We ran r²SCAN on Al_Si at the 30° Shockley partial in elemental silicon (space group No. 227) (Burgers vector 1/6⟨112⟩, line along ⟨110⟩, glide plane (111), core structure: glide set, with its core atoms paired along the line, one defect per 15.4 Å of line) and found that its Al nearest-neighbour distance at the dislocation core (q = -1) is 2.4 Å, its Löwdin charge on Al at the dislocation core in charge state -1 is 0.05 e, its distance r from the core center, most stable site, charge state -1 is 3.3 Å and its Voronoi excess volume, before segregation, of its most favourable core site at charge -1 is 5.3 %.

When an extra aluminum atom in organosilicate glass (SiCOH) with one methyl group per three Si (charge 0, mean over cells' lowest sites) is calculated with r²SCAN (remark: this method missed its lab check; the glass is a bond-switching model), the NN distance around Al is 1.70 Å.